DFT results

According to Boltzmann equation in r²SCAN+U+rVV10, V3Si2O8 (Cmce, No. 64) has a wave-like tunneling fraction of the lattice thermal conductivity at 300 K from the Boltzmann transport equation with r2SCAN+U of 4.00 % and a mean phonon Γ/ω at 300 K (r2SCAN+U BTE) of 0.90 %. According to Boltzmann equation in r²SCAN+U, 1T-Li2NiO2 has a wave-like tunneling fraction of the lattice thermal conductivity at 300 K from the Boltzmann transport equation with r2SCAN+U of 3.00 % and a mean phonon Γ/ω at 300 K (r2SCAN+U BTE) of 1.90 %. According to Boltzmann equation in r²SCAN+U, Sm2MnTiO6 (P21/c, No. 14) has a wave-like tunneling fraction of the lattice thermal conductivity at 300 K from the Boltzmann transport equation with r2SCAN+U of 12.16 % and a mean relative phonon linewidth at 300 K (r2SCAN+U) of 3.2 %. At the Boltzmann equation in r²SCAN+U level, TiNb3O6 (R-3, No. 148) shows a wave-like tunneling fraction of the lattice thermal conductivity at 300 K from the Boltzmann transport equation with r2SCAN+U of 2.53 %, a lattice thermal conductivity anisotropy κ_max/κ_min at 300 K (r2SCAN+U, BTE) of 1.18, a minimum over directions of the lattice thermal conductivity κ_l at 300 K from Boltzmann transport using r2SCAN with a Hubbard U correction of 11.60 W/m·K, a mean phonon Γ/ω at 300 K (r2SCAN+U BTE) of 1.11 % and a directionally averaged κ_L at 300 K (BTE, r2SCAN+U) of 12.29 W/m·K. At the Boltzmann equation in r²SCAN+U level, MgFeGaO4 (Imma, No. 74) shows a wave-like tunneling fraction of the lattice thermal conductivity at 300 K from the Boltzmann transport equation with r2SCAN+U of 2.45 % and a mean relative phonon linewidth at 300 K (r2SCAN+U) of 1.6 %. According to Boltzmann equation in r²SCAN+U, Zn3MnFe8O16 (P-4m2, No. 115) has a wave-like tunneling fraction of the lattice thermal conductivity at 300 K from the Boltzmann transport equation with r2SCAN+U of 3.00 % and a mean phonon Γ/ω at 300 K (r2SCAN+U BTE) of 1.90 %. According to Boltzmann equation in r²SCAN+U+rVV10, Ca3Mo2O7 (Cc, No. 9) has a wave-like tunneling fraction of the lattice thermal conductivity at 300 K from the Boltzmann transport equation with r2SCAN+U of 13.00 % and a mean phonon Γ/ω at 300 K (r2SCAN+U BTE) of 1.80 %. At the Boltzmann equation in r²SCAN+U level, BaSr2Y2Cu2PtO10 (Cm, No. 8) shows a wave-like tunneling fraction of the lattice thermal conductivity at 300 K from the Boltzmann transport equation with r2SCAN+U of 21.32 % and a mean relative phonon linewidth at 300 K (r2SCAN+U) of 3.5 %. At the Boltzmann equation in r²SCAN+U level, CrVO4-type vanadium(III) phosphate shows a wave-like tunneling fraction of the lattice thermal conductivity at 300 K from the Boltzmann transport equation with r2SCAN+U of 1.26 % and a mean phonon Γ/ω at 300 K (r2SCAN+U BTE) of 0.88 %. At the Boltzmann equation in r²SCAN+U level, Cu5O2(AsO4)2 (P-1, No. 2) shows a wave-like tunneling fraction of the lattice thermal conductivity at 300 K from the Boltzmann transport equation with r2SCAN+U of 17.64 % and a mean phonon Γ/ω at 300 K (r2SCAN+U BTE) of 4.02 %. At the Boltzmann equation in r²SCAN+U level, Sr5Mn5O13 (P4/m, No. 83) shows a wave-like tunneling fraction of the lattice thermal conductivity at 300 K from the Boltzmann transport equation with r2SCAN+U of 13.90 % and a mean phonon Γ/ω at 300 K (r2SCAN+U BTE) of 2.24 %. At the Boltzmann equation in r²SCAN+U level, NiTiTeO6 (P-31c) shows a wave-like tunneling fraction of the lattice thermal conductivity at 300 K from the Boltzmann transport equation with r2SCAN+U of 4.51 % and a mean phonon Γ/ω at 300 K (r2SCAN+U BTE) of 1.78 %.